{"formula": "amorphous indium zinc oxide with an atomic In:Zn ratio of 1:1", "case": "O atom (bonded to 2 In and 2 Zn at 1.94 to 2.30 Å), defect-free, melt-quenched sample 3", "xc": "r2SCAN", "remark": "such values missed their lab check; a learned potential made the glass", "¹⁷O quadrupole coupling constant (C_Q) [MHz]": 2.51, "η (EFG)": 0.77}
{"formula": "ZrNi2Al5", "sg": "I4/mmm, tetragonal", "case": "grain-boundary-free, perfectly rough surfaces (p = 0), orientationally averaged", "xc": "r2SCAN + spin-orbit coupling + a Boltzmann size-effect model", "remark": "not checked against measurements; its bulk resistivity comes from a calculation that missed its lab check", "ρ(295 K) of a square wire, w = h = 5 nm [uOhm cm]": 60.3, "ρ(295 K) of a square wire, w = h = 10 nm [uOhm cm]": 38.2, "ρ(295 K) of a square wire, w = h = 20 nm [uOhm cm]": 26.9, "ρ(295 K) of a square wire, w = h = 50 nm [uOhm cm]": 20.2}
{"formula": "Ta interstitial in a-TaB2", "case": "largest interstitial voids as initial sites, relaxed, arithmetic mean over sites", "xc": "PBEsol on r2SCAN geometries", "remark": "not checked against measurements; a learned potential made the glass", "E_sol vs. bulk Ta [eV]": -0.29}
{"formula": "fluorine incorporated in place of oxygen in an amorphous oxide of In, Ga and Zn in the atomic ratio 10:1:1", "case": "O site, pre-defect bonds 1.86/1.87 Å to Ga and 1.97 Å to Zn, EF = EC, vs. ½F2 and ½O2", "xc": "HSE06", "remark": "a learned potential made the glass; not checked against measurements; one site in one model", "defect formation energy E^f[X^q] for q = +1 [eV]": -1.44}